Computed values

Formula, Space group, Theory, Result
monoclinic sodium zinc phosphate, #14, r²SCAN, effective electron mass at 12° to the a* axis 0.49 m0; effective electron mass in the b direction 0.50 m0; electron effective mass along a direction 12° from [001] 0.52 m0
SrRh2Zn2B, P4/mmm, r²SCAN, real permittivity ε′ at 633 nm -1.3; imaginary part of the dielectric function at 633 nm 14
monoclinic Rh2MnK2S6, #12, r²SCAN, electric field gradient Vzz at K -2.71 ×10²¹ V/m²; asymmetry parameter of the electric field gradient at K 0.09; magnitude of the K quadrupole coupling constant 3.95 MHz; maximum potassium nuclear quadrupole resonance (NQR) frequency 1.98 MHz; electric field gradient Vzz at Mn 1.89 ×10²¹ V/m²; asymmetry parameter of the electric field gradient at Mn 0.19
orthorhombic Ga2Pd5Ca, #71, r²SCAN, magnitude of the Ga quadrupole coupling constant 20.0 MHz; maximum gallium nuclear quadrupole resonance (NQR) frequency 11.2 MHz
rhombohedral YbNa3Cl6, #146, HSE06, calculated lowest direct bandgap 3.70 eV
orthorhombic OsPb2O5, #71, r²SCAN, formation energy per atom -1.22 eV per atom
orthorhombic AuZr3C, #63, r²SCAN, unscreened intraband plasma energy 3.01 eV; lowest principal unscreened plasma frequency 2.46 eV; lowest-energy plasmon 15.10 eV; plasmonic figure of merit −ε′/ε″ at 633 nm 0.14; solar absorptivity of the opaque material 46 %; VLT (10 nm film) 33 %
monoclinic C10H8Br2CdI2N2, #14, r2SCAN+rVV10, electron effective mass at 17° from the a axis 5.1 m0; electron effective mass in a direction tilted 17 degrees from the perpendicular to the ab plane 7.9 m0; effective electron mass in the b direction 27 m0
tetragonal Al2Pd, #139, r²SCAN, average partial charge on palladium by Bader partitioning -2.19 e; average partial charge on aluminum by Bader partitioning 1.10 e
orthorhombic AlAu8Sc2, #71, r²SCAN, average partial charge on scandium by Bader partitioning 1.73 e; average partial charge on gold by Bader partitioning -0.68 e; average partial charge on aluminum by Bader partitioning 2.00 e
monoclinic Fe2MnLa2, #12, r²SCAN, d(log moment)/d(log volume) 0.53; bulk modulus 48.6 GPa
trigonal Pb2Ag2YLa, #156, r²SCAN, Ag–Pb nearest-neighbor distance 2.86 Å; Y–Ag nearest-neighbor distance 3.11 Å; La–Ag nearest-neighbor distance 3.24 Å
TiPd8Cu2, C2/m, r²SCAN, reflectance at 450 nm 64 %; reflectance at 550 nm 67 %; reflectance at 633 nm 70 %; reflectance at 650 nm 71 %
monoclinic GaRuLa, #12, r²SCAN, real permittivity ε′ at 633 nm 4.1; imaginary part of the dielectric function at 633 nm 19
Ag2Zn8Al, C2/m, r²SCAN, spectral width of the hyperbolic regime 0.00 eV; interband ε2 averaged over 800–2500 nm 74
monoclinic Al2CuNi4, #11, r²SCAN, CIELAB lightness 81; a* -1; b* (CIELAB color) 6; colour coordinate C* (CIELAB) 6